| Formula | Symmetry | Case | Method | Remark | Result |
|---|---|---|---|---|---|
| calcite CaCO3 | R-3c | under biaxial strain of +2.25% in the (10-10) plane, other dimensions fixed | r2SCAN | - | ΔE vs. the undeformed cell 5.927 meV atom⁻¹; mean in-plane stress σ_∥ (positive = tensile) 3.739 GPa |
| AlGaCaSe2S2 | P21 | under biaxial strain of +1.6% in the (010) plane, other dimensions fixed | LDA | - | ΔE vs. the undeformed cell 5.043 meV atom⁻¹; mean in-plane stress σ_∥ (positive = tensile) 2.064 GPa |
| wurtzite BeO | - | under biaxial strain of +2% in the (10-10) plane | Tersoff (force field) | - | ΔE vs. the undeformed cell 9.202 meV atom⁻¹; mean in-plane stress σ_∥ (positive = tensile) 9.638 GPa |
| HfS3 | P21/m | shear strain of +5.4% between the [100] and [010] directions | r2SCAN+D3(BJ) | - | ΔE vs. the undeformed cell 7.019 meV atom⁻¹; shear stress component 2.048 GPa |
| Sn3Ge8Pb | P3m1 | under biaxial strain of -1.5% in the (11-20) plane | PBEsol | - | ΔE vs. the undeformed cell 3.101 meV atom⁻¹; mean in-plane stress σ_∥ (positive = tensile) -1.452 GPa |
| orthorhombic SnWO4 | - | under biaxial strain of +2.25% in the (100) plane, other dimensions fixed | r2SCAN+SOC | - | ΔE vs. the undeformed cell 8.802 meV atom⁻¹; mean in-plane stress σ_∥ (positive = tensile) 4.287 GPa |
| ZnCdMgO3 | P-3m1 | -1% [0001] uniaxial strain | r2SCAN+D4 | - | ΔE vs. the undeformed cell 0.813 meV atom⁻¹; uniaxial tensile stress (negative in compression) -2.447 GPa |
| AlCuNi2 | I4/mmm | under biaxial strain of +1% in the (001) plane | PET-OMat-S (machine-learned potential) | - | ΔE vs. the undeformed cell 1.021 meV atom⁻¹; mean in-plane stress σ_∥ (positive = tensile) 1.302 GPa |
| cubic GaSb | - | under biaxial strain of +1.2% in the (111) plane | PET-MAD-S 1.6+D3(BJ) (machine-learned potential) | - | ΔE vs. the undeformed cell 2.882 meV atom⁻¹; mean in-plane stress σ_∥ (positive = tensile) 1.322 GPa |
| AlScN2 | P4/mmm | under biaxial strain of +1.6% in the (001) plane | PET-MAD-S 1.6 (machine-learned potential) | - | ΔE vs. the undeformed cell 6.850 meV atom⁻¹; mean in-plane stress σ_∥ (positive = tensile) 6.602 GPa |
| InTlSeCl6 | I-4 | -2.4% [001] uniaxial strain | MACE-MPA-0 (machine-learned potential) | doubtful: the cell's symmetry or starting geometry may have kept it from a lower structure | ΔE vs. the undeformed cell 4.862 meV atom⁻¹; uniaxial tensile stress (negative in compression) 0.172 GPa |
| AlInN2 | I-42d | -1% [001] uniaxial strain | SevenNet-0 (machine-learned potential) | - | ΔE vs. the undeformed cell 0.442 meV atom⁻¹; uniaxial tensile stress (negative in compression) -1.065 GPa |